DFT results

compound & case & functional & remark & lowest unoccupied level of the slab (after the step, with any gaseous product gone, relative to vacuum) [eV] \\
\hline
OH/H-terminated Si(100)-(2×1) (one of each per dimer, all OH on the same side of the dimer row) & reaction O-H* + Ta(NMe2)5 → O-Ta(NMe2)4* + HNMe2 (first ligand exchange), cell area 1.18 nm² & HSE06-D3(BJ)//r2SCAN+rVV10 & its k-points omit Γ, so the gap may be too wide & -2.70 \\
α-cristobalite SiO$_2$(101) surface with 4.9 single silanol groups/nm² & reaction O-In(acac)2* + H2O → O-In(OH)(acac)* + Hacac (co-reactant's ligand exchange; following O-H* + In(acac)3 → O-In(acac)2* + Hacac; the grafted In is bonded to one O and one OH of the surface), cell area 1.63 nm² & HSE06-D3(BJ)//r2SCAN+rVV10 & - & -2.30 \\
slab of Ge(111) whose top-layer atoms are each capped with one H & etch step (*Ge)GeBr3 → *GeBr + GeBr2(g) (GeBr2 leaving), cell area 1.25 nm² & HSE06-D3(BJ)//r2SCAN+rVV10 & its k-points omit Γ, so the gap may be too wide & -3.35 \\
amorphous InGaZnO4 with 6.9 OH per nm² & reaction O-H* + O-TiCl3* → (O)2TiCl2* + HCl (later ligand exchange; following O-H* + TiCl4 → O-TiCl3* + HCl; the grafted Ti is bonded to one O and one OH of the surface), 1.16 nm² cell & HSE06-D3(BJ)//r2SCAN+rVV10 & one patch of a glass that a learned potential made & -4.35 \\